Calculated properties

Within PBE, a 12-monolayer aluminum nitride film sandwiched between TaC and +0%-strained GaN with indium in channel plane 2 (remark: planes in order from the GaN) is found to have a sheet concentration Ns of 20.0 10¹²/cm², a mean barrier height ⟨ΦB⟩ of 2.00 eV, a smallest buckling of any nitride plane of 0.58 Å, a 2DEG depth of 3.83 Å and a sub-band separation of 0.822 eV.

the −0.2%-strained heterostructure on GaN with the barrier sequence (AlN)_10(GaN)_1, a top contact of NbC and In incorporated in channel plane 4 was studied in GGA-PBEsol (remark: planes in order from the GaN), where its sheet concentration Ns equals 16.8 10¹²/cm², its mean barrier height ⟨ΦB⟩ equals 2.09 eV, its smallest buckling of any nitride plane equals 0.57 Å, its 2DEG depth equals 7.71 Å and its sub-band separation equals 1.01 eV.

Within PBE, TiN-gated GaN with a 10-monolayer nitride barrier (layer sequence 9×Al, 1×Ga) and In in channel monolayer 4 at strain ε = −2.2% (remark: planes in order from the GaN) is found to have a sheet concentration Ns of 23.5 10¹²/cm², a mean barrier height ⟨ΦB⟩ of 1.89 eV, a smallest buckling of any nitride plane of 0.61 Å, a 2DEG depth of 8.14 Å and a sub-band separation of 1.17 eV.

the AlN/GaN heterojunction at −2.4% strain with NbN as the gate, a 7 ML barrier and In in atomic plane 4 of the channel was studied in GGA-PBEsol (remark: planes in order from the GaN), where its sheet concentration Ns equals 18.3 10¹²/cm², its mean barrier height ⟨ΦB⟩ equals 1.78 eV, its smallest buckling of any nitride plane equals 0.60 Å, its 2DEG depth equals 7.94 Å and its sub-band separation equals 1.18 eV.

HfN on nitride planes Al·Al·Ga·Al·Al·Ga on GaN at +0% strain, In in channel plane 2 was studied in LDA (remark: planes in order from the GaN), where its sheet concentration Ns equals 21.7 10¹²/cm², its mean barrier height ⟨ΦB⟩ equals 1.15 eV, its smallest buckling of any nitride plane equals 0.55 Å, its 2DEG depth equals 3.35 Å and its sub-band separation equals 0.856 eV.

Within LDA, the TiC/(AlN)_10/GaN heterostructure (ε = −1%, In position: channel plane 2) (remark: planes in order from the GaN) is found to have a sheet concentration Ns of 9.27 10¹²/cm², a mean barrier height ⟨ΦB⟩ of 2.36 eV, a smallest buckling of any nitride plane of 0.57 Å, a 2DEG depth of 3.52 Å and a sub-band separation of 0.919 eV.